| formula | symmetry | case | method | remark | result |
|---|---|---|---|---|---|
| CoMnRu3 | I4mm | - | PBEsol | not the ground state | average DOS within approximately ±0.2 eV of the Fermi level 1.228 states/eV per atom; spin polarisation near the Fermi level 2.72 %; maximum local spin moment 0.891 Bohr magnetons |
| HfSSe3Te2Zr2 | Cm | - | OFR2 | - | average DOS within approximately ±0.2 eV of the Fermi level 0.109 states/eV per atom |
| IrMo4NiPt2 | Amm2 | - | LDA | - | average DOS within approximately ±0.2 eV of the Fermi level 0.987 states/eV per atom |
| Cr5Ir | P4/mmm | ε_biax = -1% in the (100) plane | r2SCAN | doubtful | average DOS within approximately ±0.2 eV of the Fermi level 0.768 states/eV per atom; spin polarisation near the Fermi level 86.90 %; maximum local spin moment 2.712 Bohr magnetons; strain energy 2.279 meV/atom; mean biaxial stress (tension positive) -3.023 GPa |
| BiTiZr2 | Cmcm | uniaxial strain ε = -1.5% along [001] | PBEsol | - | average DOS within approximately ±0.2 eV of the Fermi level 1.106 states/eV per atom; strain energy 0.995 meV/atom; stress along the uniaxial loading direction (positive for tension) -0.777 GPa |
| ZrW2CrC4 | R3m | - | PBEsol | - | average DOS within approximately ±0.2 eV of the Fermi level 0.465 states/eV per atom; spin polarisation near the Fermi level 36.44 %; maximum local spin moment 1.539 Bohr magnetons |
| Al4HfZr | F-43m | - | HSE06 | - | average DOS within approximately ±0.2 eV of the Fermi level 0.123 states/eV per atom |
| Ge2InTe3 | Immm | ε_biax = +3% in the (001) plane | r2SCAN | - | average DOS within approximately ±0.2 eV of the Fermi level 0.386 states/eV per atom; mean biaxial stress (tension positive) 2.469 GPa |
| Rh4SnZn3 | I4/mmm | - | MS-B86bl | - | average DOS within approximately ±0.2 eV of the Fermi level 0.299 states/eV per atom |
| C3Hf2Nb2 | C2/m | - | SOGGA | - | average DOS within approximately ±0.2 eV of the Fermi level 0.306 states/eV per atom |
| Ba2InLi6 | P-3m1 | uniaxial [0001] strain of +3%, laterally clamped | HISS | doubtful: the k-mesh, or the interpolation on it, may be too coarse | average DOS within approximately ±0.2 eV of the Fermi level 0.412 states/eV per atom; strain energy 1.457 meV/atom; stress along the uniaxial loading direction (positive for tension) 0.636 GPa |
| MoNb2Ti | P4/mmm | uniaxial [001] strain of +1%, laterally clamped | LDA | - | average DOS within approximately ±0.2 eV of the Fermi level 1.385 states/eV per atom; mean carrier speed at the Fermi energy 3.822 10⁵ m/s |
| C5Si3TaTi | Cm | uniaxial strain ε = -1% along [001] | PBEsol | - | average DOS within approximately ±0.2 eV of the Fermi level 0.192 states/eV per atom; strain energy 1.292 meV/atom; stress along the uniaxial loading direction (positive for tension) -3.325 GPa |
| zirconium diselenide | R3m | lattice fixed to that of MoSe2 | HSE06+D3(BJ) | - | average DOS within approximately ±0.2 eV of the Fermi level 0.261 states/eV per atom; mean carrier speed at the Fermi energy 3.397 10⁵ m/s |
| TiPdPt6 | C2/m | - | MS-B86bl | - | average DOS within approximately ±0.2 eV of the Fermi level 1.016 states/eV per atom |
| Co2W | C2/m | - | PBEsol | - | average DOS within approximately ±0.2 eV of the Fermi level 1.100 states/eV per atom |